Within HSEsol, a nanosheet of MoSeTe (+4.8% biaxial strain in its plane) is found to have a calculated band gap Eg of 1.16 eV.